Relaxed structures from a DFT study of B on Te's site in Bi3SbTe6 (R-3m)

They can include metastable forms and reference structures, such as a clean host or a free molecule. Learned potentials proposed many of the starting structures, and made any amorphous part.

A periodic cell (BBi36Sb12Te71, charge -3), relaxed in r2SCAN+rVV10:
120
Lattice="-4.3691 -12.6126 10.4233 -13.1074 2.5225 10.4233 -13.1074 -2.5225 -10.4233" pbc="T T T"
Te -15.288 -3.785 -6.802
Te -15.349 -6.264 -3.753
Te -17.466 -2.597 -3.752
Te -13.11 -2.528 -3.778
Te -8.749 -2.608 -3.748
Bi -15.372 -8.883 -2.111
Bi -19.742 -1.306 -2.108
Bi -6.479 -1.303 -2.1
Sb -17.481 -5.051 -2.022
Bi -13.119 -5.056 -2.03
Sb -8.741 -5.044 -2.013
Bi -15.304 -1.271 -2.027
Bi -10.918 -1.272 -2.023
Te -15.271 -11.312 -0.005
Te -17.477 -7.558 -0.013
Te -13.109 -7.569 0.003
Te -8.738 -7.568 0.001
Te -24.006 -3.818 -0.001
Te -19.647 -3.787 -0.01
Te -15.295 -3.784 0.008
Te -10.921 -3.782 0.003
Te -6.565 -3.789 -0.01
Te -21.796 0.001 0
Te -17.479 -0.001 0.002
Te -13.107 0 0.001
Te -8.736 0.001 -0.002
Te -4.419 -0.001 0
Bi -15.614 -14.059 1.601
Bi -19.37 -14.047 1.638
Bi -26.214 -2.167 1.626
Sb -17.484 -10.121 2.014
Bi -19.678 -6.311 2.002
Bi -15.307 -6.319 2.016
Bi -10.934 -6.319 2.011
Bi -6.546 -6.295 2.036
Sb -21.86 -2.497 2.028
Bi -17.491 -2.517 2.026
Sb -13.109 -2.511 2.015
Bi -8.726 -2.517 2.03
Sb -4.352 -2.508 2.049
Bi -13.12 -10.181 2.091
Bi -21.845 -10.145 2.073
Bi -24.076 -6.268 2.076
Te -17.474 -12.612 3.609
Te -24.028 -1.257 3.612
Te -21.708 -12.677 3.704
Te -13.232 -12.685 3.719
Te -24.101 -8.867 3.744
Te -19.599 -8.869 3.735
Te -15.364 -8.877 3.737
Te -10.858 -8.863 3.732
Te -6.601 -8.863 3.738
Te -21.85 -4.966 3.739
Te -13.113 -4.98 3.72
Te -26.202 -4.891 3.706
Te -15.229 -1.288 3.736
Te -10.988 -1.288 3.735
Te -17.485 -5.046 3.77
Te -8.733 -5.037 3.777
Te -4.364 -4.967 3.756
Te -19.732 -1.291 3.754
Te -6.488 -1.29 3.757
Te -21.85 -7.577 6.646
Te -24.095 -11.324 6.667
Te -19.595 -11.325 6.689
Te -15.355 -11.326 6.689
Te -10.851 -11.322 6.67
Te -4.383 -7.722 6.718
Te -26.219 -7.645 6.667
Te -17.471 -7.633 6.704
Te -13.098 -7.566 6.654
Te -8.734 -7.646 6.685
Te -23.982 -3.751 6.687
Te -19.725 -3.75 6.692
Te -15.22 -3.737 6.686
Te -10.987 -3.744 6.689
Te -6.481 -3.747 6.679
Te -17.351 0.072 6.706
Te -8.874 0.063 6.716
Te -6.557 -11.355 6.812
Te -13.11 0 6.816
Bi -6.508 -6.343 8.348
Bi -8.74 -2.464 8.346
Bi -17.464 -2.433 8.333
Sb -26.234 -10.105 8.373
Bi -21.858 -10.096 8.393
Sb -17.476 -10.102 8.41
Bi -13.094 -10.096 8.397
Sb -8.725 -10.115 8.396
Bi -24.038 -6.32 8.388
Bi -19.65 -6.295 8.413
Bi -15.276 -6.294 8.408
Bi -10.907 -6.301 8.422
Sb -13.101 -2.49 8.409
Bi -4.372 -10.444 8.797
Bi -14.975 1.446 8.821
Bi -11.225 1.44 8.796
Te -24.018 -8.824 10.433
Te -19.663 -8.831 10.42
Te -15.289 -8.83 10.416
Te -10.937 -8.826 10.433
Te -6.577 -8.795 10.425
Te -13.107 -5.055 10.438
Te -17.475 -5.044 10.42
Te -8.739 -5.045 10.425
Te -15.313 -1.302 10.428
B -13.105 2.521 10.422
Bi -19.667 -11.342 12.447
Sb -21.843 -7.57 12.437
Sb -13.103 -7.561 12.446
Bi -24.106 -11.31 12.523
Bi -15.28 -11.342 12.451
Bi -10.845 -11.308 12.529
Bi -17.465 -7.557 12.454
Bi -15.212 -3.73 12.535
Te -17.474 -10.085 14.203
Te -21.835 -10.005 14.172
Te -13.117 -10.016 14.176
Te -15.234 -6.349 14.177
Te -15.297 -8.828 17.226

A periodic cell (BBi36Sb12Te71, charge -1), relaxed in r2SCAN+rVV10:
120
Lattice="-4.3691 -12.6126 10.4233 -13.1074 2.5225 10.4233 -13.1074 -2.5225 -10.4233" pbc="T T T"
Te -15.332 -3.841 -6.745
Te -13.17 -2.553 -3.798
Te -8.741 -2.624 -3.753
Te -15.325 -6.351 -3.739
Te -17.568 -2.63 -3.747
Bi -19.997 -1.794 -2.274
Bi -15.308 -8.904 -2.133
Bi -10.934 -1.274 -2.071
Bi -6.524 -1.276 -2.053
Sb -17.425 -5.115 -2.012
Bi -13.092 -5.056 -2.01
Sb -8.731 -5.078 -2.009
Bi -15.365 -1.291 -2.032
Te -17.439 -7.559 -0.061
Te -6.551 -3.801 -0.058
Te -13.128 -0.03 -0.061
Te -13.134 -7.596 -0.002
Te -19.558 -3.786 -0.029
Te -15.275 -3.788 0.007
Te -10.926 -3.788 -0.042
Te -17.562 -0.074 -0.004
Te -15.323 -11.682 0.226
B -15.268 -13.884 0.923
Bi -19.527 -13.921 1.875
Bi -24.05 -6.295 1.923
Bi -26.175 -2.579 1.92
Bi -21.903 -10.115 2.005
Sb -17.516 -10.081 1.959
Bi -13.118 -10.116 2.029
Bi -19.638 -6.356 2.001
Bi -15.292 -6.31 2.04
Bi -10.911 -6.305 1.992
Bi -6.559 -6.303 1.979
Sb -21.845 -2.613 2.01
Sb -13.079 -2.533 1.998
Bi -8.703 -2.512 1.979
Sb -4.327 -2.511 2.002
Bi -17.429 -2.526 2.109
Bi -15.364 -13.914 3.35
Te -24.139 -8.853 3.687
Te -15.374 -8.872 3.717
Te -19.649 -8.83 3.678
Te -10.856 -8.838 3.702
Te -26.236 -5.147 3.748
Te -21.821 -5.058 3.669
Te -13.086 -4.972 3.719
Te -8.728 -5.03 3.738
Te -4.377 -4.987 3.691
Te -19.725 -1.325 3.737
Te -15.172 -1.27 3.739
Te -10.935 -1.27 3.679
Te -6.524 -1.271 3.695
Te -21.965 -12.572 3.798
Te -17.873 -12.275 3.796
Te -17.475 -5.074 3.805
Te -23.933 -1.779 3.803
Te -12.811 -12.454 3.933
Te -21.897 -7.638 6.642
Te -13.091 -7.551 6.583
Te -4.384 -7.598 6.594
Te -17.408 0.003 6.63
Te -13.007 0.011 6.639
Te -24.185 -11.455 6.693
Te -19.712 -11.326 6.732
Te -15.387 -11.32 6.659
Te -10.812 -11.291 6.705
Te -6.631 -11.314 6.687
Te -26.22 -7.712 6.681
Te -17.506 -7.672 6.654
Te -8.723 -7.635 6.672
Te -23.987 -3.849 6.746
Te -19.73 -3.774 6.666
Te -15.191 -3.736 6.664
Te -6.447 -3.742 6.672
Te -10.897 -3.65 6.681
Te -10.805 1.232 7.973
Bi -13.121 -10.075 8.342
Bi -19.694 -6.344 8.342
Bi -15.298 -6.322 8.311
Bi -10.886 -6.248 8.327
Bi -8.507 -2.271 8.301
Sb -26.158 -10.194 8.388
Bi -21.96 -10.195 8.389
Bi -4.445 -10.168 8.412
Sb -17.518 -10.113 8.415
Bi -24.038 -6.372 8.413
Bi -6.54 -6.315 8.37
Sb -13.007 -2.561 8.435
Bi -17.452 -2.538 8.351
Bi -15.225 1.295 8.369
Sb -8.77 -10.073 8.453
Te -13.121 -12.619 10.334
Te -15.317 -8.831 10.349
Te -13.121 -5.019 10.335
Te -8.736 -12.617 10.384
Te -24.094 -8.885 10.43
Te -19.712 -8.86 10.38
Te -10.954 -8.799 10.368
Te -6.57 -8.801 10.409
Te -21.857 -5.069 10.396
Te -17.499 -5.066 10.359
Te -8.723 -5.032 10.377
Te -15.312 -1.267 10.405
Te -10.884 -1.247 10.364
Bi -30.366 -12.555 10.554
Te -26.534 -12.48 10.595
Bi -19.739 -11.385 12.326
Bi -24.095 -11.385 12.405
Bi -15.333 -11.344 12.381
Sb -21.853 -7.59 12.431
Bi -17.504 -7.617 12.393
Bi -15.286 -3.787 12.432
Bi -10.863 -11.307 12.451
Sb -13.124 -7.586 12.473
Te -17.505 -10.107 14.12
Te -21.836 -10.048 14.102
Te -13.15 -10.042 14.097
Te -19.731 -6.35 14.105
Te -15.281 -6.376 14.133
Te -15.279 -8.867 17.067

A periodic cell (BBi36Sb12Te71, charge +1), relaxed in r2SCAN+rVV10:
120
Lattice="-4.3691 -12.6126 10.4233 -13.1074 2.5225 10.4233 -13.1074 -2.5225 -10.4233" pbc="T T T"
Te -15.355 -3.836 -6.641
Te -13.118 -2.523 -3.779
Te -15.358 -6.277 -3.697
Te -10.871 -6.256 -3.717
Te -17.487 -2.6 -3.693
Te -8.739 -2.592 -3.709
Bi -6.478 -1.283 -2.071
Bi -15.313 -8.86 -2.031
Sb -17.463 -5.042 -1.961
Bi -13.114 -5.033 -2.036
Sb -8.754 -5.031 -1.968
Bi -19.724 -1.266 -2.03
Bi -15.297 -1.271 -2.028
Bi -10.928 -1.27 -2.031
Te -19.637 -11.394 0.01
Te -15.316 -11.384 0.008
Te -17.469 -7.58 0.017
Te -13.104 -7.559 0.021
Te -19.66 -3.76 0.019
Te -15.273 -3.766 0.039
Te -10.944 -3.771 0.032
Te -6.556 -3.767 0.009
Te -13.108 -0.012 0.032
Te -8.743 -0.001 0.011
Te -4.341 -0.027 0.024
Bi -21.815 -10.088 1.966
Sb -17.472 -10.079 2.026
Bi -13.122 -10.066 1.995
Bi -23.995 -6.301 1.997
Bi -19.651 -6.312 1.983
Bi -15.295 -6.288 2.05
Bi -10.909 -6.301 2.041
Bi -6.558 -6.317 1.96
Bi -17.453 -2.538 2.017
Sb -13.1 -2.504 2.044
Bi -8.754 -2.549 2
Bi -19.691 -13.849 2.082
Bi -15.262 -13.826 2.083
Bi -26.217 -2.563 2.145
Sb -21.802 -2.494 2.108
Sb -4.411 -2.524 2.114
Te -19.612 -8.861 3.711
Te -15.349 -8.859 3.732
Te -10.877 -8.876 3.728
Te -24.066 -8.836 3.705
Te -17.535 -5.07 3.745
Te -8.662 -5.082 3.733
Te -21.851 -4.988 3.723
Te -4.367 -5.017 3.724
Te -19.737 -1.291 3.725
Te -10.967 -1.276 3.743
Te -6.478 -1.308 3.718
Te -21.808 -12.641 3.754
Te -13.143 -12.624 3.762
Te -17.48 -12.523 3.766
Te -26.214 -5.02 3.782
Te -13.099 -4.972 3.757
Te -23.971 -1.294 3.777
Te -15.239 -1.281 3.752
Te -15.599 -3.95 6.542
Te -13.124 0.42 6.524
Te -21.859 -7.569 6.631
Te -13.099 -7.577 6.617
Te -10.576 -3.983 6.554
Te -24.101 -11.311 6.702
Te -19.604 -11.328 6.702
Te -15.362 -11.329 6.698
Te -10.848 -11.323 6.69
Te -6.637 -11.261 6.678
Te -17.495 -7.691 6.705
Te -8.708 -7.697 6.713
Te -26.217 -7.636 6.703
Te -4.357 -7.627 6.7
Te -19.782 -3.722 6.721
Te -6.43 -3.744 6.736
Te -17.384 0.068 6.702
Te -8.826 0.056 6.723
Sb -13.089 -2.502 7.054
Bi -17.499 -2.455 8.348
Bi -4.369 -10.302 8.424
Bi -21.853 -10.088 8.382
Sb -17.482 -10.111 8.441
Bi -13.106 -10.086 8.362
Bi -10.878 -6.352 8.364
Bi -24.031 -6.299 8.381
Bi -19.688 -6.31 8.378
Bi -15.322 -6.339 8.367
Bi -6.497 -6.346 8.383
Bi -8.699 -2.479 8.37
Sb -26.206 -10.074 8.464
Sb -8.743 -10.106 8.455
Bi -11.199 1.504 8.473
Bi -14.937 1.555 8.537
B -13.101 -2.485 9.389
Te -13.102 -4.67 10.159
Te -14.968 -1.37 10.162
Te -11.233 -1.381 10.173
Te -26.245 -12.605 10.431
Te -21.841 -12.6 10.442
Te -24.03 -8.82 10.421
Te -19.668 -8.825 10.415
Te -15.279 -8.84 10.411
Te -10.928 -8.849 10.426
Te -8.76 -5.063 10.428
Te -21.851 -5.048 10.417
Te -17.446 -5.023 10.377
Bi -10.883 -11.37 12.343
Bi -24.037 -11.337 12.39
Bi -15.312 -11.344 12.41
Bi -17.486 -7.552 12.363
Bi -15.315 -3.764 12.408
Bi -19.649 -11.327 12.459
Sb -21.841 -7.564 12.452
Sb -13.102 -7.587 12.494
Te -21.873 -10.024 14.144
Te -17.464 -9.992 14.142
Te -13.076 -9.978 14.102
Te -19.711 -6.338 14.117
Te -15.232 -6.295 14.107
Te -15.202 -8.724 17.095

A periodic cell (BBi36Sb12Te71, charge +3), relaxed in r2SCAN+rVV10:
120
Lattice="-4.3691 -12.6126 10.4233 -13.1074 2.5225 10.4233 -13.1074 -2.5225 -10.4233" pbc="T T T"
Te -15.358 -3.852 -6.584
Te -13.106 -2.535 -3.78
Te -15.359 -6.298 -3.674
Te -17.49 -2.614 -3.674
Te -8.719 -2.589 -3.688
Bi -15.246 -8.843 -1.954
Bi -13.099 -5.037 -2.027
Sb -8.737 -5.039 -1.955
Bi -15.275 -1.281 -2.025
Bi -10.937 -1.276 -2.026
Bi -19.645 -1.24 -1.951
Bi -6.551 -1.245 -1.982
Sb -17.452 -5.052 -1.933
Te -19.638 -11.417 0.021
Te -15.305 -11.407 0.011
Te -17.466 -7.593 0.037
Te -13.099 -7.573 0.018
Te -19.655 -3.769 0.041
Te -15.261 -3.779 0.046
Te -10.94 -3.782 0.043
Te -6.537 -3.764 0.032
Te -17.462 0.002 0.017
Te -13.103 -0.02 0.039
Te -8.736 -0.006 0.014
Te -4.33 -0.031 0.056
Bi -21.811 -10.115 2.005
Sb -17.46 -10.081 2.036
Bi -13.107 -10.067 2.008
Bi -24.005 -6.31 2.043
Bi -19.635 -6.319 2.017
Bi -6.557 -6.325 1.978
Bi -17.431 -2.556 2.033
Bi -8.755 -2.561 2.011
Sb -13.086 -2.516 2.035
Bi -15.251 -13.836 2.149
Bi -15.281 -6.291 2.075
Bi -10.885 -6.299 2.075
Sb -21.793 -2.514 2.133
Sb -4.407 -2.525 2.128
Bi -19.683 -13.856 2.168
Bi -26.206 -2.572 2.213
Te -24.064 -8.85 3.727
Te -19.599 -8.874 3.725
Te -15.338 -8.87 3.743
Te -10.867 -8.887 3.739
Te -21.837 -4.993 3.749
Te -4.365 -5.031 3.745
Te -19.718 -1.296 3.722
Te -10.962 -1.285 3.745
Te -6.479 -1.314 3.724
Te -21.814 -12.647 3.789
Te -13.127 -12.629 3.78
Te -17.467 -12.519 3.811
Te -17.519 -5.078 3.765
Te -8.658 -5.087 3.753
Te -26.209 -5.034 3.816
Te -13.088 -4.972 3.77
Te -23.945 -1.306 3.826
Te -15.223 -1.288 3.757
Te -13.105 0.421 6.515
Te -6.677 -11.244 6.644
Te -21.843 -7.575 6.629
Te -13.102 -7.581 6.609
Te -15.6 -3.968 6.568
Te -10.57 -3.995 6.578
Te -24.071 -11.323 6.717
Te -19.594 -11.334 6.712
Te -15.358 -11.334 6.708
Te -10.872 -11.333 6.704
Te -17.488 -7.702 6.715
Te -8.714 -7.69 6.733
Te -26.201 -7.626 6.719
Te -4.357 -7.611 6.672
Te -23.954 -3.737 6.72
Te -19.75 -3.719 6.741
Te -17.436 0.033 6.666
Te -8.754 0.012 6.676
Te -6.438 -3.768 6.768
Sb -13.085 -2.512 7.062
Bi -4.353 -10.061 8.291
Bi -15.338 1.335 8.277
Bi -10.853 1.334 8.281
Bi -21.833 -10.082 8.387
Sb -17.476 -10.117 8.448
Bi -13.115 -10.075 8.365
Sb -8.759 -10.097 8.445
Bi -15.31 -6.362 8.37
Bi -10.904 -6.364 8.369
Bi -24.004 -6.305 8.387
Bi -19.685 -6.333 8.386
Bi -17.485 -2.553 8.443
Sb -26.175 -10.072 8.469
Bi -6.538 -6.341 8.459
Bi -8.697 -2.563 8.455
B -13.088 -2.491 9.399
Te -13.093 -4.67 10.182
Te -14.954 -1.375 10.192
Te -11.221 -1.387 10.197
Te -26.238 -12.605 10.44
Te -10.924 -8.853 10.443
Te -24.017 -8.824 10.429
Te -19.657 -8.827 10.427
Te -15.275 -8.845 10.431
Te -21.841 -5.052 10.43
Te -8.754 -5.076 10.429
Te -17.437 -5.029 10.39
Bi -10.903 -11.365 12.351
Bi -24.018 -11.335 12.393
Bi -15.324 -11.344 12.434
Sb -21.835 -7.561 12.444
Bi -17.485 -7.57 12.388
Bi -15.318 -3.785 12.422
Bi -19.636 -11.334 12.486
Sb -13.1 -7.591 12.494
Te -21.867 -10.023 14.145
Te -13.074 -9.978 14.111
Te -19.711 -6.341 14.123
Te -15.226 -6.304 14.119
Te -17.462 -9.996 14.168
Te -15.147 -8.713 17.07

A periodic cell (BBi36Sb12Te71, charge -2, atomic moments summing to 0.6 μB), relaxed in r2SCAN+rVV10:
120
Lattice="-4.3691 -12.6126 10.4233 -13.1074 2.5225 10.4233 -13.1074 -2.5225 -10.4233" pbc="T T T"
Te -15.35 -3.81 -6.731
Te -15.372 -6.296 -3.671
Te -17.526 -2.598 -3.688
Te -8.748 -2.597 -3.681
Te -13.161 -2.544 -3.73
Te -10.901 -6.329 -3.642
Bi -19.845 -1.323 -2.217
Bi -15.347 -8.866 -2.116
Bi -13.127 -5.039 -1.958
Bi -15.332 -1.269 -1.965
Bi -10.935 -1.259 -1.979
Bi -6.525 -1.266 -1.987
Sb -17.543 -5.054 -1.949
Sb -8.758 -5.056 -1.945
Te -19.652 -11.332 0.022
Te -17.467 -7.593 0.013
Te -8.763 -7.572 0.02
Te -19.696 -3.753 -0.004
Te -15.329 -3.8 0.038
Te -10.939 -3.781 0.026
Te -6.577 -3.792 -0.002
Te -24.043 -3.745 0.003
Bi -25.923 -0.005 0.005
Te -17.553 -0.01 0.044
Te -13.136 -0.015 0.012
Te -8.753 -0.012 -0.001
Te -4.344 0 0.011
Te -15.291 -11.648 0.149
Te -13.15 -7.605 0.055
Bi -19.462 -13.947 1.8
Bi -24.064 -6.224 1.907
Sb -17.552 -10.073 2.035
Bi -19.684 -6.291 1.976
Bi -10.936 -6.3 2.046
Sb -21.914 -2.579 1.97
Bi -26.224 -2.549 1.968
Sb -4.362 -2.492 2.03
Bi -21.875 -10.145 2.071
Bi -13.112 -10.105 2.082
Bi -15.339 -6.306 2.083
Bi -6.563 -6.311 2.062
Bi -17.514 -2.518 2.078
Sb -13.135 -2.511 2.051
Bi -8.727 -2.517 2.07
Bi -15.337 -13.905 3.068
Te -6.605 -8.853 3.745
Te -24.125 -8.849 3.701
Te -19.637 -8.828 3.725
Te -10.868 -8.847 3.749
Te -21.86 -5.005 3.685
Te -4.373 -4.971 3.728
Te -19.768 -1.313 3.746
Te -21.888 -12.602 3.834
Te -15.388 -8.866 3.768
Te -26.232 -5.104 3.764
Te -17.529 -5.055 3.809
Te -13.127 -4.976 3.759
Te -8.743 -5.046 3.805
Te -15.255 -1.299 3.768
Te -10.995 -1.298 3.752
Te -6.487 -1.306 3.762
Te -17.792 -12.399 3.863
Te -23.986 -1.656 3.886
Te -12.874 -12.482 4.011
Te -24.134 -11.331 6.615
Te -13.12 -7.577 6.646
Te -4.399 -7.541 6.591
Te -17.486 -0.012 6.636
Te -8.862 0.01 6.604
Te -15.386 -11.324 6.727
Te -6.605 -11.326 6.66
Te -17.514 -7.662 6.719
Te -26.222 -7.616 6.664
Te -21.906 -7.596 6.668
Te -8.742 -7.646 6.724
Te -19.759 -3.761 6.722
Te -15.27 -3.767 6.691
Te -10.999 -3.735 6.668
Te -6.513 -3.749 6.721
Te -13.006 -0.047 6.734
Te -19.695 -11.32 6.763
Te -10.815 -11.295 6.758
Sb -26.312 -10.156 8.214
Bi -15.209 1.2 8.248
Bi -4.348 -10.184 8.301
Sb -13.128 -2.414 8.321
Bi -8.789 -2.405 8.32
Bi -21.925 -10.102 8.438
Bi -13.115 -10.081 8.424
Bi -19.704 -6.33 8.406
Bi -15.298 -6.314 8.394
Bi -10.938 -6.282 8.405
Bi -6.556 -6.311 8.388
Bi -17.495 -2.531 8.407
Sb -17.509 -10.1 8.466
Sb -8.716 -10.093 8.492
Bi -24.06 -6.348 8.46
Te -15.325 -8.853 10.412
Te -19.703 -8.847 10.436
Te -10.924 -8.843 10.418
Te -17.511 -5.062 10.41
Te -13.133 -5.08 10.428
Te -8.748 -5.057 10.411
Te -15.297 -1.246 10.404
Te -24.05 -8.827 10.514
Te -26.454 -12.476 10.564
B -28.345 -11.353 11.09
Bi -24.122 -11.38 12.446
Sb -21.889 -7.608 12.424
Sb -13.098 -7.527 12.449
Bi -19.712 -11.367 12.459
Bi -15.296 -11.325 12.49
Bi -10.848 -11.319 12.526
Bi -17.494 -7.588 12.497
Bi -15.285 -3.786 12.45
Te -17.496 -10.101 14.224
Te -21.853 -10.023 14.156
Te -13.131 -10.035 14.162
Te -15.25 -6.339 14.156
Te -15.252 -8.934 17.175

A periodic cell (BBi36Sb12Te71, charge +2, atomic moments summing to 0.5 μB), relaxed in r2SCAN+rVV10:
120
Lattice="-4.3691 -12.6126 10.4233 -13.1074 2.5225 10.4233 -13.1074 -2.5225 -10.4233" pbc="T T T"
Te -15.349 -3.841 -6.62
Te -13.111 -2.541 -3.774
Te -15.359 -6.298 -3.684
Te -17.487 -2.616 -3.684
Te -8.726 -2.597 -3.694
Bi -15.272 -8.856 -1.98
Bi -13.105 -5.05 -2.028
Sb -8.741 -5.042 -1.959
Bi -19.668 -1.254 -1.973
Bi -15.284 -1.287 -2.021
Bi -10.935 -1.285 -2.021
Bi -6.531 -1.26 -2.001
Sb -17.458 -5.056 -1.948
Te -15.3 -11.391 0.011
Te -17.468 -7.594 0.031
Te -13.099 -7.576 0.025
Te -19.655 -3.773 0.035
Te -15.266 -3.785 0.047
Te -10.944 -3.79 0.047
Te -6.543 -3.772 0.024
Te -17.457 0 0.025
Te -13.106 -0.024 0.043
Te -8.743 -0.012 0.015
Te -4.357 -0.031 0.048
Bi -21.817 -10.121 1.999
Sb -17.467 -10.092 2.03
Bi -13.111 -10.086 2.018
Bi -24.01 -6.306 2.024
Bi -19.646 -6.327 2.008
Bi -6.557 -6.327 1.98
Bi -17.433 -2.554 2.032
Bi -8.759 -2.562 2.01
Sb -13.091 -2.518 2.042
Bi -19.644 -13.885 2.081
Bi -15.298 -13.867 2.064
Bi -15.286 -6.303 2.068
Bi -10.896 -6.312 2.07
Bi -26.211 -2.528 2.145
Sb -21.792 -2.507 2.122
Sb -4.413 -2.527 2.131
Te -21.786 -12.668 3.749
Te -13.165 -12.658 3.748
Te -19.606 -8.881 3.723
Te -15.346 -8.88 3.743
Te -10.867 -8.891 3.747
Te -24.07 -8.845 3.721
Te -8.662 -5.09 3.75
Te -21.849 -4.995 3.737
Te -4.366 -5.029 3.746
Te -19.722 -1.299 3.728
Te -10.962 -1.286 3.747
Te -6.485 -1.316 3.731
Te -17.473 -12.544 3.775
Te -17.529 -5.087 3.759
Te -26.212 -5.004 3.776
Te -13.094 -4.983 3.769
Te -23.965 -1.3 3.792
Te -15.226 -1.286 3.762
Te -13.096 0.443 6.536
Te -21.848 -7.578 6.633
Te -13.106 -7.588 6.614
Te -15.595 -3.974 6.554
Te -10.591 -3.989 6.572
Te -24.072 -11.322 6.714
Te -19.599 -11.343 6.71
Te -15.366 -11.346 6.704
Te -10.873 -11.338 6.697
Te -6.657 -11.245 6.669
Te -17.495 -7.707 6.713
Te -8.718 -7.692 6.725
Te -4.356 -7.652 6.717
Te -26.202 -7.626 6.714
Te -23.963 -3.743 6.715
Te -19.761 -3.725 6.732
Te -8.812 0.046 6.739
Te -17.381 0.069 6.719
Te -6.442 -3.765 6.757
Sb -13.09 -2.499 7.053
Bi -4.354 -10.184 8.388
Bi -21.834 -10.088 8.39
Sb -17.481 -10.124 8.445
Bi -13.12 -10.088 8.366
Sb -8.762 -10.103 8.441
Bi -15.319 -6.362 8.368
Bi -10.902 -6.362 8.375
Bi -24.009 -6.305 8.391
Bi -19.686 -6.326 8.388
Bi -6.527 -6.35 8.434
Bi -17.483 -2.527 8.411
Bi -8.706 -2.54 8.435
Bi -15.204 1.409 8.383
Bi -10.983 1.417 8.395
Sb -26.173 -10.067 8.462
B -13.095 -2.496 9.389
Te -13.103 -4.674 10.171
Te -14.964 -1.385 10.173
Te -11.227 -1.396 10.188
Te -26.207 -12.6 10.446
Te -10.939 -8.854 10.442
Te -6.539 -8.885 10.44
Te -24.008 -8.822 10.438
Te -19.656 -8.828 10.429
Te -15.281 -8.849 10.426
Te -21.841 -5.055 10.432
Te -8.76 -5.077 10.425
Te -17.445 -5.027 10.384
Bi -10.896 -11.367 12.364
Bi -24.022 -11.333 12.408
Bi -15.319 -11.343 12.43
Bi -17.481 -7.56 12.386
Bi -15.314 -3.773 12.425
Bi -19.64 -11.328 12.484
Sb -21.831 -7.566 12.459
Sb -13.102 -7.588 12.499
Te -13.082 -9.974 14.117
Te -19.701 -6.338 14.134
Te -15.231 -6.293 14.123
Te -21.859 -10.019 14.164
Te -17.458 -9.991 14.161
Te -15.162 -8.715 17.098

A periodic cell (BBi36Sb12Te71, charge +5), relaxed in r2SCAN+rVV10:
120
Lattice="-4.3691 -12.6126 10.4233 -13.1074 2.5225 10.4233 -13.1074 -2.5225 -10.4233" pbc="T T T"
Te -15.398 -3.81 -6.529
Te -10.827 -3.802 -6.541
Te -13.118 -2.535 -3.796
Te -15.395 -6.301 -3.682
Te -17.514 -2.611 -3.688
Te -8.713 -2.598 -3.697
Bi -13.119 -5.049 -2.052
Bi -15.295 -1.283 -2.051
Bi -10.947 -1.283 -2.054
Bi -15.269 -8.846 -1.961
Sb -8.734 -5.044 -1.974
Bi -19.654 -1.235 -1.96
Bi -6.566 -1.241 -1.985
Sb -17.494 -5.054 -1.95
Te -15.32 -11.413 0.004
Te -21.878 -7.563 0.032
Te -17.491 -7.588 0.031
Te -13.111 -7.58 0.001
Te -8.734 -7.579 0.016
Te -19.724 -3.795 0.015
Te -15.291 -3.793 0.007
Te -10.933 -3.801 0.006
Te -6.491 -3.795 0.012
Te -21.948 -0.044 -0.03
Te -17.486 -0.005 0.001
Te -13.11 -0.003 0.005
Te -8.73 -0.003 -0.002
Te -4.274 -0.048 -0.016
Bi -21.802 -10.102 2.02
Sb -17.464 -10.078 2.031
Bi -13.124 -10.071 2.002
Bi -15.3 -6.309 2.048
Bi -6.581 -6.333 2.018
Bi -17.447 -2.56 2.015
Bi -8.774 -2.575 1.984
Sb -13.111 -2.545 1.966
Bi -19.639 -6.326 2.059
Bi -10.906 -6.316 2.052
Bi -19.668 -13.845 2.17
Bi -15.272 -13.837 2.151
Bi -23.985 -6.316 2.168
Sb -21.813 -2.519 2.161
Sb -4.405 -2.52 2.157
Bi -26.216 -2.55 2.347
Te -19.593 -8.876 3.747
Te -15.348 -8.868 3.737
Te -10.886 -8.889 3.732
Te -6.642 -8.882 3.727
Te -13.106 -4.976 3.716
Te -19.725 -1.297 3.713
Te -15.251 -1.306 3.691
Te -10.958 -1.294 3.682
Te -6.504 -1.288 3.701
Te -21.814 -12.643 3.775
Te -13.142 -12.63 3.769
Te -17.471 -12.508 3.813
Te -24.048 -8.886 3.786
Te -17.478 -5.051 3.795
Te -8.729 -5.05 3.784
Te -21.804 -4.985 3.815
Te -4.418 -5.003 3.8
Te -26.218 -5.046 3.92
Te -13.11 0.072 6.364
Te -15.372 -3.835 6.494
Te -10.839 -3.828 6.492
Te -6.665 -11.296 6.626
Te -21.829 -7.567 6.633
Te -13.116 -7.587 6.619
Te -24.074 -11.325 6.713
Te -19.592 -11.32 6.706
Te -15.363 -11.328 6.7
Te -10.881 -11.333 6.702
Te -26.214 -7.636 6.72
Te -17.465 -7.648 6.713
Te -8.751 -7.648 6.723
Te -4.391 -7.609 6.673
Te -23.949 -3.742 6.712
Te -19.698 -3.729 6.738
Te -17.47 0.001 6.655
Te -8.749 0.01 6.664
Te -6.523 -3.758 6.759
Sb -13.11 -2.517 7.526
Bi -15.352 1.28 8.229
Bi -4.37 -10.055 8.3
Bi -10.855 1.295 8.255
Bi -21.84 -10.08 8.38
Sb -17.479 -10.112 8.438
Bi -13.123 -10.094 8.371
Sb -8.767 -10.104 8.446
Bi -15.292 -6.37 8.386
Bi -10.94 -6.355 8.362
Bi -24.011 -6.31 8.38
Bi -19.681 -6.33 8.401
Sb -26.194 -10.09 8.456
Bi -6.573 -6.331 8.474
Bi -17.491 -2.536 8.453
Bi -8.721 -2.528 8.474
B -13.101 -2.483 9.805
Te -6.543 -8.888 10.439
Te -24.051 -8.842 10.408
Te -19.658 -8.821 10.437
Te -15.276 -8.787 10.421
Te -10.916 -8.801 10.399
Te -13.099 -4.705 10.363
Te -15.009 -1.353 10.368
Te -11.205 -1.35 10.378
Te -17.448 -5.036 10.461
Bi -10.899 -11.366 12.339
Bi -15.344 -11.363 12.414
Bi -24.032 -11.333 12.384
Sb -21.862 -7.562 12.429
Bi -17.506 -7.577 12.435
Bi -19.661 -11.337 12.451
Sb -13.097 -7.587 12.533
Bi -15.348 -3.797 12.551
Te -21.9 -10.046 14.13
Te -13.058 -10.015 14.094
Te -17.477 -10.088 14.206
Te -15.239 -6.355 14.188
Te -15.194 -8.77 17.058
